Q: What does harmonic transition-state theory on r²SCAN+rVV10//rev-vdW-DF2 give for the elementary step CHOH* + * → COH* + H* on Rh(111) (remark: the same calculation in rev-vdW-DF2 missed its lab check on barriers; the slab's lower magnetic state isn't used)?
A: The log10 of the forward rate constant in s⁻¹ (200 °C) is 13.0, the log10 of the forward rate constant in s⁻¹ (300 °C) is 13.1, the log10 of the forward rate constant in s⁻¹ (400 °C) is 13.1 and the log10 of the backward rate constant in s⁻¹ (300 °C, per site at unit coverages) is 3.0.

Q: What does r²SCAN on r²SCAN+rVV10 geometries give for an M-phase (P21/c) HfO2 (001) film with 6 layers of metal ions and vacuum on both sides (2×1 cell, bare, doped with 2 N for O and 1 O vacancy per 53 Å² cell, dopants in the second cation layer) (remark: not checked against measurements)?
A: The solution energy (taking up NH3 and giving off H2O) is 3.355 eV per N and the change on doping in the vacuum-level step (face near the dopants minus far face) is -0.19 eV.